Task: estimate the r2SCAN meta-GGA result for an O atom (bonded to 2 In and 1 Ga; 2.85 Å from the defect) at interstitial H (charge -1; as H on metal; nearest metals In at 1.9 Å, In at 2.2 Å, Ga at 2.6 Å, Ga at 2.6 Å and Zn at 2.8 Å) in amorphous InGaZnO4 (remark: not checked against measurements; a learned potential made the glass; usually not the lowest form at this charge; without the cell's charged background, about 0.2 eV higher per unit of positive charge; with the core hole its sign may differ).
Answer: initial-state O 1s binding-energy shift (relative to its element's mean in the defect-free film) 0.04 eV and initial-state O 1s binding-energy shift (relative to the same atom without the defect) -0.13 eV